First-principles data

compound & space group & theory & remark & K/μ & longitudinal speed of sound [km/s] & v$_t$ [km/s] & average sound speed v$_{avg}$ [km/s] & Debye temperature θ$_D$ [K] & minimum lattice contribution to the thermal conductivity [W/(m·K)] \\
\hline
Ba3Mg2In4 & C2/m & r2SCAN & metallic, and in good metals electrons carry most of the heat & 1.84 & 3.23 & 1.81 & 2.02 & 184 & 0.36 \\